According to ωB97M-V/SMD//B3LYP-D4, the aqueous cleavage of the Si-N bond of Si(NH2)3-N(SiH3)2 (a cluster model of silicon nitride) by NH2O⁻ (3 further explicit waters, etchant at 1 mol/L, associative path) (remark: this method missed its lab check) has an electronic energy of the product complex relative to the separated reactants of -79.1 kJ/mol. At the HSE06-D3//r2SCAN+rVV10 level, GeH4 adsorbed on fluorinated bixbyite Y2O3(111) with 3.1 bridging F per nm² (molecularly adsorbed at 0.52 per nm²) (remark: not checked against measurements) shows an adsorption energy (negative if bound) of -0.57 eV. According to HSE06 on r2SCAN geometries, an In atom (bonded to 6 O at 2.08 to 2.50 Å) in amorphous In-Ga-Zn oxide (In:Ga:Zn = 2:1:3) (defect-free, quenched sample 6) (remark: such values missed their lab check, which had only other elements; a learned potential made the glass) has a quadrupole coupling C_Q of ¹¹⁵In of 171 MHz. According to G0W0@ωB97X-D3(BJ)//ωB97X-D3(BJ), gaseous ZnS (name: zinc monosulfide) (remark: not checked against measurements) has a binding energy of occupied level 2 (counted from the highest, with levels of like energy grouped) of 11.0 eV, a binding energy of occupied level 3 (counted from the highest, with levels of like energy grouped) of 18.0 eV, a binding energy of occupied level 4 (counted from the highest, with levels of like energy grouped) of 18.5 eV and a binding energy of occupied level 5 (counted from the highest, with levels of like energy grouped) of 20.2 eV. At the r2SCAN+rVV10 level, a C atom (in CH3AlCl; bonded to 3 H and Al) of reacted AlMe2Cl (split into CH3AlCl (on Cu and O) and CH3O (with O from the slab, with no bond to the surface)) on bare Cu2O(111) (coverage 0.81 per nm²) (remark: another termination may be more stable; the surface is metastable, as it has a lower form; other products may be lower) shows a bond length C-H of 1.09 Å, a bond length C-Al of 1.93 Å and a height above the adsorbate-free surface's top heavy atom of 2.7 Å. At the r2SCAN+rVV10 on rev-vdW-DF2 geometries level, an ordered monolayer of the phosphonic acid C12H11O3P (R-PO(OH)2 → RPO3H* + H*, R = biphenyl-4-yl, H* on a surface anion) on clean rutile SnO2 (110) surface (molecular coverage 3.11 nm⁻², 2 per periodic cell) (remark: this kind of calculation missed its lab check; sensitive to the slab's thickness; such changes were mostly too negative; a proton has passed between the heads, so the equation gives their average form) shows a change in work function on coating (the step in the vacuum level, with no band bending) of -1.90 eV. According to r2SCAN+rVV10, the reaction Ga(NMe3)2* + 3 F* → Ga vacancy + GaF3(NMe3)2(g) at a top Ga atom (originally bonded to 5 F) on (01-12) GaF3 at the fivefold site (cell area 2.01 nm²) (remark: not checked against measurements; a state may be metastable) has a desorption energy of the etch product of 2.90 eV. According to LDA on r2SCAN+rVV10 geometries, a zero-bias MIM junction of FE HfO2(111) (Pca2_1) with Ru(0001) on both sides (8-cation-layer monodomain film, sharp interfaces, hcp Ru electrodes strained to the film lattice, P referenced to cubic fluorite) (remark: the same calculation in r2SCAN+rVV10 missed its lab check; includes any change in the interface's bonding) has a change in the electron barrier on polarization switching (pointing away from the electrode minus toward it) of -0.21 eV. According to r2SCAN on r2SCAN+rVV10 geometries, a surface O atom (bonded to 3 Ru, and to Hf of the adsorbate; 0.1 Å above the adsorbate-free surface's top heavy atom) beside intact adsorbed Hf(NEt2)4 on Ru(0001)-(2×2) with 0.25 ML of O in hcp sites (surface coverage 0.57 nm⁻²) has a Bader charge of O (ground state) of -1.05 e and a Bader charge of O (with the core hole, counting its charge) of -0.75 e. According to r2SCAN+rVV10, a C atom (bonded to 3 H and C; 2.7 Å above the adsorbate-free surface's top heavy atom) of intact adsorbed AlEt3 on Co(0001) (clean surface) (surface coverage 1.19 nm⁻²) (remark: partly dissociated, with a bond stretched by over 18%; at best metastable, as a reacted form is lower) has a shortest bond length C-H of 1.09 Å, a longest bond length C-H of 1.11 Å and a bond length C-C of 1.53 Å. According to HSE06 hybrid DFT, the (Y_Al + H_i) complex in corundum (Al2O3) (lowest-energy configuration for each charge state) (remark: not checked against measurements) has a transition level above the valence band top at a hydrostatic volume change of -1.5% (+1/-1) of 5.287 eV, a transition level above the valence band top at a hydrostatic volume change of +1.5% (+1/-1) of 5.233 eV, a transition level above the valence band top at -2% biaxial strain in the (001) plane (+1/-1) of 5.306 eV, a transition level above the valence band top at +2% biaxial strain in the (001) plane (+1/-1) of 5.008 eV, a transition level above the valence band top at -1% strain under uniaxial stress along [100] in the most favourable orientation (+1/-1) of 5.279 eV and a transition level above the valence band top at +1% strain under uniaxial stress along [100] in the most favourable orientation (+1/-1) of 5.225 eV. According to r2SCAN+rVV10, one N2 molecule in borosilicate glass (Si30B8O72 model, Si:B = 15:4) (at one cell's bottleneck, in a ring of 8 Si, 2 B and 10 O atoms, centred 1.86 Å from the nearest atom of the undisturbed glass, closest contact N to O 2.54 Å, at the transition state) (remark: the glass is a bond-switching model) has a Bader charge of the molecule of -0.02 e, a bond length in the molecule of 1.111 Å, a largest displacement of an atom of the glass of 0.72 Å and a strain energy of the glass of 0.58 eV. At the rev-vdW-DF2 level, an adatom of F on free-standing monolayer 2H-WTe2 shows a most stable charge with Fermi level in mid gap of -1 e. At the r2SCAN with half a core hole level, an O atom (neighbours In at 2.07 Å (which has 5 O), In at 2.21 Å (6 O), In at 2.26 Å (6 O), In at 2.51 Å (5 O); 2.67 Å from the defect) at an O vacancy (charge 0; the missing O was bonded to 4 In; nearest metals In at 1.4 Å, In at 2.0 Å, In at 2.4 Å, In at 2.5 Å and Zn at 3.3 Å) in amorphous ternary oxide containing indium and zinc in a mole ratio of 1 to 1 (spectrum broadened by 1 eV, photon energies calibrated using the experimental ZnO peak) (remark: such values missed their lab check; a learned potential made the glass) shows an onset of the O K-edge absorption (where the cross-section reaches 0.25 Mb) of 530.60 eV, a centroid of the O K-edge absorption (over 528 to 548 eV) of 538.21 eV, a peak energy of the O K-edge absorption (1st of 3 peaks) of 532.8 eV, a peak energy of the O K-edge absorption (2nd of 3 peaks) of 537.9 eV and a peak energy of the O K-edge absorption (3rd of 3 peaks) of 544.3 eV. At the r2SCAN meta-GGA level, the BaSnO3(1 0 0) surface (space group Pm-3m) (cubic perovskite structure, 16.5 Å slab, relaxed in the 1×1 cell, cut between atomic planes 2.07 Å apart, with Ba and O outermost on one side and Sn and O on the other, on the side cut with Sn and O outermost, for the O atom 2.04 Å below the outermost atom) (remark: may depend on the slab's thickness) shows an outward displacement from the bulk site of 0.00 Å, a lateral displacement from the bulk site of 0.00 Å, a Bader charge of -1.37 e and a shortest O-Sn distance of 2.023 Å. At the rev-vdW-DF2 level, Ru(CH3C(CH)C(CH2)CH3) adsorbed on Ru/Si-terminated CsCl-type RuSi(110) precovered with 14.4 Si per nm² (A = 0.97 nm²) (remark: the surface itself rearranges; an adsorbed state may be short-lived) shows a shortest bond from adsorbate Ru to surface Si of 2.32 Å, a shortest bond from adsorbate C to surface Si of 1.86 Å, a longest C-C bond length within the adsorbate of 1.52 Å and a longest Ru-C bond length within the adsorbate of 2.30 Å.